Calculated properties

## CaCdLaAg (space group P4mm)
DFT (PBEsol) results
formation enthalpy: -0.30 eV atom⁻¹

## CaRhAl4Si2 (space group P4/mmm)
SG4 results
formation enthalpy: -0.53 eV atom⁻¹

## Ca2Mg3La (space group P4/mmm)
SCAN+rVV10 results
remark: doubtful: it includes the strain energy of another functional's geometry
formation enthalpy: -0.08 eV atom⁻¹

## Mo4Ir3Pt (space group Cmm2)
DFT (PBEsol) results
formation enthalpy: -0.36 eV atom⁻¹

## HfIrAuIn (space group F-43m)
HSE06 hybrid DFT results
formation enthalpy: -0.51 eV atom⁻¹

## ordered InP0.4As0.4Sb0.2 (space group I-4m2)
DFT (PBEsol) results
formation enthalpy: -0.15 eV atom⁻¹

## In2Ga2NP2As (space group Pmm2)
rSCAN results
remark: doubtful: it includes the strain energy of another functional's geometry
formation enthalpy: -0.26 eV atom⁻¹

## ordered GaI1.5Br0.5 (space group C2)
r2SCAN+D3(BJ) results
remark: doubtful: it relaxed to a cell whose proportions differ from the given one's by over 8%
formation enthalpy: -0.83 eV atom⁻¹

## Ba3SSe2 (space group P-3m1)
DFT (PBEsol) results
formation enthalpy: -2.09 eV atom⁻¹

## PrOF (space group P4/nmm)
DFT (PBEsol) results
formation enthalpy: -3.64 eV atom⁻¹

## ZnGa2Se4 (space group P-42m)
DFT-LDA results
formation enthalpy: -0.62 eV atom⁻¹

## LaScAu2O6 (space group P2/m)
SevenNet-0 (machine-learned potential) results
formation enthalpy: -1.76 eV atom⁻¹

## NbRh2Pt (space group P4/mmm)
r2SCAN meta-GGA results
formation enthalpy: -0.65 eV atom⁻¹

## Ta5Au (space group C2/m)
PET-OMat-S (machine-learned potential) results
formation enthalpy: -0.06 eV atom⁻¹

## TaNbCo3Ni (space group R3m)
DFT (PBEsol) results
formation enthalpy: -0.23 eV atom⁻¹

## TiMoRuPt (space group Pmmm)
DFT (PBEsol) results
formation enthalpy: -0.41 eV atom⁻¹

## Ba3Lu2Se6 (space group I4/mmm)
DFT-LDA results
formation enthalpy: -1.91 eV atom⁻¹

## Ta3B2 (space group P4/mbm)
DFT-LDA results
formation enthalpy: -0.71 eV atom⁻¹

## CsScCdF6 (space group P312)
r2SCAN+SOC results
formation enthalpy: -3.39 eV atom⁻¹

## BaSr2As2 (space group P-3m1)
DFT (PBEsol) results
formation enthalpy: -1.11 eV atom⁻¹

## TiCu7 (space group Fm-3m)
MS-B86bl results
formation enthalpy: 0.07 eV atom⁻¹

## Sc3AgIn2 (space group P4/mmm)
DFT (PBEsol) results
formation enthalpy: -0.44 eV atom⁻¹

## CaAu2Ge2 (space group I4/mmm)
r2SCAN-L results
formation enthalpy: -0.39 eV atom⁻¹

## Ba2AlNbO6 (space group Fm-3m)
DFT (PBEsol) results
formation enthalpy: -3.06 eV atom⁻¹

## Ti2GaP (space group Cmcm)
rev-vdW-DF2 results
remark: doubtful: it includes the strain energy of another functional's geometry
formation enthalpy: -0.82 eV atom⁻¹

## BaCu2SiTe3Se (space group Cm)
DFT-LDA results
remark: doubtful: it includes the strain energy of another functional's geometry
formation enthalpy: -0.48 eV atom⁻¹

## Ag2ZnPbS4 (space group I-4)
PBEsol+D3(BJ) results
formation enthalpy: -0.30 eV atom⁻¹

## Cu4Si (space group Cmmm)
HSE06 hybrid DFT results
formation enthalpy: 0.06 eV atom⁻¹

## TaW2Mo2 (space group I4/mmm)
BEEF-vdW results
formation enthalpy: -0.08 eV atom⁻¹

## CsHgInF6 (space group P312)
PET-MAD-S 1.6 (machine-learned potential) results
formation enthalpy: -2.48 eV atom⁻¹

## Ti3RePt2 (space group P4/mmm)
r2SCAN meta-GGA results
formation enthalpy: -0.82 eV atom⁻¹

## Ti3WAl2 (space group P4/mmm)
PET-MAD-S 1.6 (machine-learned potential) results
formation enthalpy: -0.30 eV atom⁻¹